Computed values

LaPd$_2$Si$_2$ [I4/mmm], (101) top surface, current along [010], single crystal with fully diffuse surfaces; r2SCAN + a Boltzmann size-effect model (remark: not checked against measurements; its bulk resistivity comes from a calculation that missed its lab check); resistivity of a 5 nm wide square wire at 295 K: 60.0 μΩ·cm; resistivity of a 10 nm wide square wire at 295 K: 42.4 μΩ·cm; resistivity of a 20 nm wide square wire at 295 K: 33.5 μΩ·cm
clean TiSi$_2$(001) with the C54 structure, reaction Ru(tmm)(CO)3 → Ru(tmm)(CO)2* + CO* (Ru(tmm)(CO)3 = tricarbonyl(trimethylenemethane)ruthenium) at a full inhibitor layer of (dimethylamino)trimethylsilane (bound by SiMe3(NMe2) → SiC3H9* + C2H6N*; 1.3 per nm²), 1.57 nm² cell, gas at 10 Pa; transition-state theory on rev-vdW-DF2//r2SCAN+rVV10 (remark: not checked against measurements; from a constrained structure, not a true saddle; the inhibitors move aside, over an unknown barrier; the slab has a lower form; with estimated vibrations); decadic logarithm of the reverse reaction rate constant, k in s⁻¹, at 250 °C: 11.2; log10 of the forward rate per site in s⁻¹ at 250 °C, ignoring the reverse reaction: 4.1
gaseous RuCl2(CO), name: carbonyldichlororuthenium; ωB97M-V//ωB97X-D3(BJ) (remark: not checked against measurements); IP_vert: 9.62 eV; E(neutral) − E(anion) with both at the neutral equilibrium geometry: 3.00 eV; AEA: 3.15 eV; VDE (anion): 3.31 eV
Zn-Hf co-doped wurtzite AlN with 8.33% Zn and 8.33% Hf on the cation sites, (0001) film at 0% biaxial strain, one quasi-random Al40Zn4Hf4N48 cell, single domain; r2SCAN (remark: the same calculation in r2SCAN+rVV10 missed its lab check); piezoelectric strain coefficient d$_{33}$,f of a clamped thin film, normal to the film plane: 5.25 pm/V
bare amorphous InGaZnO4, intact adsorbed Mo(CO)6, coverage 0.86 per nm²; r2SCAN on r2SCAN+rVV10 geometries (remark: one small patch, and a learned potential made the glass); adsorbate-induced vacuum level shift relative to the adsorbate-free surface: -0.57 eV
fcc Ag Σ9 (771)/($\bar{5}$$\bar{5}$7) [1$\bar{1}$0] asymmetric tilt GB; PBEsol (remark: the same calculation in r2SCAN missed its lab check; a lower structure may exist); GB energy: 0.568 J m-2
3C-SiC [F-43m], Mg on Si's site, in its lowest form at each charge; HSE06 (remark: not checked against measurements); hydrostatic strain-induced shift in formation energy for charge state q = 0 at ΔV/V = -1.5%: 165 meV; hydrostatic strain-induced shift in formation energy for charge state q = 0 at ΔV/V = +1.5%: -164 meV; ΔE$_f$ at -2% biaxial strain in the (001) plane, lowest-energy defect orientation, q = 0: 200 meV; ΔE$_f$ at +2% biaxial strain in the (001) plane, lowest-energy defect orientation, q = 0: -375 meV; strain-induced shift in formation energy for the lowest-energy defect orientation, uniaxial stress along [110], -1% strain, q = 0: 57 meV; strain-induced shift in formation energy for the lowest-energy defect orientation, uniaxial stress along [110], +1% strain, q = 0: -123 meV
the (010) surface of non-polar orthorhombic (Pbcn) ZrO2, with water at a chemical potential of -1.0 eV from a free molecule's energy at 0 K, lowest termination found; r2SCAN+rVV10 (remark: not checked against measurements; the Pbcn crystal isn't quite a minimum); surface energy: 2.83 J/m²; water coverage: 0 H2O per nm²